Simulation summary

| compound | case | method | remark | transition-state energy (relative to the separated reactants) [eV] | activation barrier (from the adsorbed state) [eV] |
|---|---|---|---|---|---|
| methylated amorphous SiO2 (a model of SiOCH), with 2.8 Si-CH3 and 1.4 OH per nm² | reaction [C4H12NSi]* + Ru(PhEt)(Et-chd) → [C4H12NSi]Ru(PhEt)* + Et-chd (Ru(PhEt)(Et-chd) = (1-ethyl-1,4-cyclohexadiene)(ethylbenzene)ruthenium) at a full inhibitor layer of bis(dimethylamino)dimethylsilane (bound by SiMe2(NMe2)2 + H* → SiC4H12N* + C2H7N; 0.7 per nm²), 1.45 nm² cell | optB88-vdW//r²SCAN+rVV10 | not checked against measurements; from a constrained structure, not a true saddle; one patch of a glass that a learned potential made; the slab may have a lower form | 1.85 | 2.83 |